Simulation summary

crystal  case  functional  remark  result
Ta on W's site in free-standing monolayer WSe2 (2H) under 2% biaxial tension  -  HSE06  such sites, shapes and spins missed their lab check  nearest-neighbor Ta–Se distance in charge state -1 2.58 Å; atomic charge of Ta by Bader partitioning, total charge -1 1.67 e
orthorhombic GeSe  Ta on the Ge site (Ta_{Ge})  HSE06  -  shortest Ta–Se bond length, q = +3 2.37 Å; Ta off-site displacement, q = +3 2.19 Å; shortest Ta–Se bond length, q = +2 2.61 Å; Ta off-site displacement, q = +2 0.58 Å; shortest Ta–Se bond length, q = +1 2.60 Å; Ta off-site displacement, q = +1 0.62 Å